one Bi atom on free-standing monolayer 1H-MoTe2 with O in place of one Te of the upper face, where it lands from above, in a periodic sheet of 63 atoms / HSE06+rVV10 on r2SCAN+rVV10 geometries / highest filled level relative to the vacuum (on the atom's side): -5.31 eV / lowest empty level relative to the vacuum (on the atom's side): -3.89 eV